Computed values

Within optB88-vdW//rev-vdW-DF2, MoO(OH)Cl2* → MoO2Cl2* + H* on the Si-terminated (10-11) surface of hexagonal MoSi2 (remark: the same calculation in rev-vdW-DF2 missed its lab check) is found to have a barrier height from the adsorbed reactant to the transition state of 0.72 eV.